DFT results

* trigonal Ir₂Sr₂Ba₂O₉ (P3̄m1, No. 164): v2-sregTM theoretical band gap 0.0 eV
* monoclinic MgSr₈Ba₂(100) surface (C2/m, No. 12), 8.3-Å-thick slab: HSE06 hybrid DFT density of states within about 0.2 eV of the Fermi level 1.180 states/eV per atom